DFT results

bare Ta(110), ordered monolayer of the phosphonic acid C12H24F3O3P (R-PO(OH)2 → RPO3H* + ½ H2, R = 12,12,12-trifluorododecyl), 3.72 molecules per nm², 2 per cell; optB88-vdW on rev-vdW-DF2 geometries (remark: this kind of calculation missed its lab check; such changes were mostly too negative; noisy by about 0.05 eV); WF shift vs. uncoated substrate: -0.86 eV
bare Mo(110) surface, band of the Mo-C stretch of CH3 bonded to In and Mo (one mode per cell) at the reacting site after the step InMe3 → InMe2* + Me*, 1.1 nm² per periodic cell; rev-vdW-DF2 (remark: such values missed their lab check in r2SCAN+rVV10; the product may have lower forms); harm. freq.: 317 cm⁻¹
Pd segregated at the Σ3 (112)[1-10] symmetric tilt grain boundary in fcc Rh, areal solute density 1/0.71 nm⁻²; DFT-r2SCAN (remark: not checked against measurements); free-surface segregation energy, ΔE_seg^FS, relative to substitutional solute in bulk Rh, with the solute where cleavage leaves it (negative = segregation favored): -0.33 eV
amorphous InZnO_x (In/Zn = 1/5), O atom (bonded to 4 Zn; 3.26 Å from the defect) at an O vacancy (charge 0; the missing O was bonded to 2 In and 2 Zn; nearest metals In at 1.2 Å, Zn at 2.0 Å, In at 2.5 Å, Zn at 2.7 Å and Zn at 3.6 Å); LAK on r2SCAN geometries (remark: such values missed their lab check; a learned potential made the glass); C_Q (e²qQ/h) of ¹⁷O: 1.74 MHz
ZrN(100), bare before modification, with each of 9.5 N per nm² replaced by 2 O, removal of one surface atom as ZrO2(g), 0.84 nm² slab cell; rev-vdW-DF2//r2SCAN+rVV10 (remark: not checked against measurements; a rebuilt layer, which a real surface needn't reach; an upper bound; the slab may be too thin); energy required for removal at the least strongly held site found, any ligands being taken from the surface: 8.47 eV
(2×2)-O_fcc/Ir(111) at θ_O = 0.25, Cl atom (bonded to W; Cl-W 2.30 Å) of intact adsorbed WOCl4, adsorbed at a surface density of 0.98 × 10¹⁴ per cm²; PBEsol ΔSCF on r2SCAN+rVV10 geometries (remark: not checked against measurements; partly dissociated, with a bond stretched by over 18%; at best metastable, as a reacted form is lower; a bond of the surface opens); Cl 2p3/2 binding energy shift relative to Cl bonded to W in gas-phase WOCl₄ (work function of the adsorbate-free surface added): -2.53 eV
TaCl* dissociation to Ta* + Cl* on Al-terminated Al₃Ta(110) at a preadsorbed I density of 2.9 nm⁻², slab cell with a surface area of 1.4 nm²; rev-vdW-DF2 (remark: this method puts whole depositions too far uphill; an adsorbed state may be short-lived); surface reaction energy ΔE, each adsorbate in its own cell: 0.14 eV
wurtzite GaN with Ca on 8.33% of the cation sites and Si on 8.33% of the cation sites, (0001) film at +2% biaxial strain, one quasi-random Ga40Ca4Si4N48 cell, uniform polarization reversal through the layered hexagonal structure; r2SCAN+rVV10 (remark: this method missed its lab check; real films switch at far lower fields); homogeneous-switching coercive field from the path's steepest slope, forward: 36.0 MV/cm; backward intrinsic coercive field (maximum-slope estimate from the switching path): 34.5 MV/cm
hydroxylated bixbyite Y2O3(111), with 3.1 bridging OH per nm², surface Y atom (bonded to 5 O, and to Cl of the adsorbate; 1.5 Å below the adsorbate-free surface's top heavy atom; one of 3 alike) beside reacted SiMe3Cl (split into C3H9Si (on O) and Cl (on Y)), coverage 0.52 per nm²; r2SCAN on r2SCAN+rVV10 geometries (remark: other products may be lower); Bader effective charge of yttrium in the ground state: 2.21 e; Bader charge of Y with the core hole (hole charge included): 2.51 e; spread of the Y 3d5/2 initial-state shifts across like atoms (highest minus lowest): 0.06 eV
Zr(MeCp)2 adsorbed on Al-terminated D023-ZrAl3(110); RPBE//rev-vdW-DF2 (remark: the same calculation in rev-vdW-DF2 missed its lab check); formation energy (reference species: Zr(s), CH₄(g), H₂(g)): 12.74 eV
Al-doped InAs (F-43m, 2.8×10²⁰ cm⁻³, 1.56% of In sites substituted), non-SOC calculation, ordered array of charge-neutral dopants, undoped r2SCAN+rVV10 cell parameters; TASK on r2SCAN geometries (remark: not checked against measurements); doping-induced valence band edge shift (aligned at the host cores): -0.011 eV; remaining spectral weight at the top of the valence band: 99 %; Al share of the VB edge: 0.1 %; ΔEC on doping (host-core aligned): 0.010 eV; unfolded weight at the conduction band edge Ec: 100 %; Al share of the CB edge: 0.5 %
amorphous mixed oxide of indium, gallium and zinc in the atomic proportions 2:1:3, O atom (bonded to 3 In and 1 Zn; 3.21 Å from the defect) at an O vacancy holding one H (charge -1; as H on metal; the missing O was bonded to 2 In, 1 Ga and 1 Zn; nearest metals In at 2.0 Å, In at 2.2 Å, Zn at 2.5 Å, Ga at 3.0 Å and Zn at 3.1 Å); DFT-r2SCAN (remark: such values missed their lab check; a learned potential made the glass; metals trap two of the electrons, and in HSE06 such forms are almost never as stable as charge +1); C_Q (e²qQ/h) of ¹⁷O: 2.78 MHz; asymmetry ηQ of the quadrupole coupling tensor: 0.77
4H-SiC(0001) with every top-layer Si capped by one OH, reaction O-H* + AlMe3 → O-AlMe2* + CH4 (first ligand exchange), A_cell = 0.98 nm²; transition-state theory on r2SCAN+rVV10 (remark: this method missed its lab check on barriers; a lower path may exist; on the hexagonally stacked one of this polytype's two terraces); log10 k for the surface reaction of the adsorbed reactant (k in s⁻¹, 300 °C): 9.0; log10 k for the surface reaction of the adsorbed reactant (k in s⁻¹, 400 °C): 9.5
SiF3 adsorbed on Si-terminated HfSi(210) (axes b < c < a); optB88-vdW//rev-vdW-DF2 (remark: the same calculation in rev-vdW-DF2 missed its lab check); formation energy (gas-phase references: HF, SiH₄, H₂): -4.96 eV
(100)-oriented orthorhombic Hf₀.₅Zr₀.₅O₂ on amorphous SiO₂, O atom (bonded to 2 Si at 1.59 Å with an angle of 145°; 4.7 Å from the defect's centre; 5.8 Å into the amorphous SiO2 from the other interface) at an O vacancy (charge 0; 3.0 Å into the amorphous SiO2 from the interface) in a stack; HSE06 ΔSCF (remark: atoms' shifts narrowly missed their lab check; one small model of the interface; the alloy is an ordered stand-in); O 1s binding energy shift with respect to the same atom without the defect: -0.07 eV
non-crystalline ZrO₂ layer over a non-crystalline Al₂O₃ underlayer, Al atom (bonded to 5 O at 1.83 to 2.03 Å; 1.8 Å from the defect's centre; 1.7 Å into the amorphous Al2O3 from the interface) at an O vacancy (charge +2; 0.1 Å into the amorphous Al2O3 from the interface) in a stack; PBEsol ΔSCF on HSE06 geometries (remark: atoms' shifts narrowly missed their lab check; one small model of the interface; includes a wider rearrangement of the stack; atoms move off their sites; the defect has rebonded away from its first site; the frozen core made Al's shifts 12% off in test molecules); Al 2p binding energy shift with respect to the same atom without the defect: 0.62 eV; Al 2p core-level shift in the initial-state approximation, with respect to the same atom in the absence of the defect: 0.61 eV; core-hole screening contribution to the Al 2p shift with respect to the same atom in the absence of the defect: 0.01 eV
interstitial O near the interface of Hf₀.₅Zr₀.₅O₂/SiO₂ on Si(001), 0.3 Å into the amorphous Hf0.5Zr0.5O2 from interface 2, the first interface of SiO2 with Hf0.5Zr0.5O2, bonded to 1 Hf + 1 O + 1 Zr at charge 0, bonded to 1 Si + 1 Zr at charge -2; DFT-HSE06 (remark: one site in one model); net spin polarization N↑ − N↓ in charge state 0: 0.00 μB; nearest-neighbor distance of the O atom, to O, charge state 0: 1.441 Å; IAO atomic charge of O for the defect in charge state 0: -0.39 e
fluorine-passivated wurtzite ZnO(10-10) with 11.9 fluorine atoms per nm², ligand transfer F* + SiI(CH3)3 → I* + SiF(CH3)3, which hands I to a top Zn atom (originally bonded to 4 F and 1 O), 1.34 nm² slab cell; RPBE//r2SCAN+rVV10 (remark: not checked against measurements; the surface is metastable, as it has a lower form); energy of the most strongly bound state found relative to the separated reactants: -0.70 eV; reaction energy from the most stable bound state found to the separated products: -0.36 eV
amorphous mixed oxide of indium, gallium and zinc in the atomic proportions 4:2:3, mean spectrum of 8 random O atoms, melt-quench model no. 6, without defects, 1 eV smearing, energy calibration from the experimental ZnO peak position; r2SCAN with half a core hole (remark: such values missed their lab check; a learned potential made the glass); O K-edge onset energy (σ = 0.25 Mb): 531.72 eV; absorption-weighted mean photon energy ⟨E⟩ at the O K edge from 528 to 548 eV: 538.83 eV; O K-edge XAS peak position (1st of 2 peaks): 535.1 eV; energy of the 2nd of 2 peaks in the O K-edge XANES: 537.7 eV
bare Re(0001), Si atom (in C3H9Si; bonded to 3 C, and to 3 Re of the surface) of the adsorbed product of the step SiMe3(NMe2) → SiMe3* + NMe2*, coverage 0.95 per nm²; r2SCAN+rVV10 (remark: the product may have lower forms); shortest Si–C bond: 1.91 Å; longest Si–C bond: 1.92 Å; shortest Si–Re_surf bond distance: 2.60 Å; maximum bond length r_max(Si–Re_surf): 2.65 Å; vertical offset Δz from the highest non-H atom of the pre-adsorption surface: 2.1 Å
OH-terminated Si(111) (one OH per top-layer Si), etch step (*Si)3Si(OH) + H2O(g) → (*Si)2Si(OH)2 + *SiH (H2O breaking the Si-Si back bond), A_cell = 1.15 nm²; r2SCAN+rVV10; Si-O distance at the transition state (a bond that the reaction forms): 1.79 Å; Si-H distance at the transition state (a bond that the reaction forms): 1.83 Å; oxygen–hydrogen separation in the transition state for the bond that breaks: 1.15 Å; TS bond distance of the Si–Si bond cleaved in the reaction: 3.27 Å; transition-state imaginary frequency ν‡ (lower limit): 636 cm⁻¹
ordered GeSe₀.₇₅S₀.₂₅ (space group P-1), substitutional Rh on the Ge site, chemically ordered alloy, 2i lattice site, coordination shell of 1 S and 2 Se with mean radius 2.53 Å; DD-RSH-CAM (remark: less sure for a partly filled d or f shell; a charge may not be stable; a lower state may be missing); charge-state transition level (-/2-) referenced to the VBM: 1.23 eV; charge-state transition level (-/2-) under the CBM: 0.18 eV
zircon-type ZrSiO₄, Zr monovacancy paired with substitutional P on the Si site, charge -1, atom: P with 4 O at 1.50 to 1.57 Å, part of the defect; r2SCAN ΔSCF (remark: such values missed their lab check, which had only other elements); ΔEB(P 2p) relative to P_Si (q = +1): -1.10 eV; P 2p BE shift due to initial-state effects, relative to the P-on-Si defect at q = +1: -1.10 eV; P 2p XPS shift due to final-state effects (referenced to phosphorus substituting for silicon in the +1 charge state): 0.00 eV
bare Ru(0001) surface, band of the skeletal bend at N bonded to two C, Ru and Ti (2 modes per cell) at the reacting site after the step Ti(NMe2)4 → Ti(NMe2)3* + NMe2*, 1.0 nm² per periodic cell; DFT-PBEsol (remark: not checked against measurements; the product may have lower forms); integrated IR absorption intensity per cell, polarised along the surface normal: 0.3 km/mol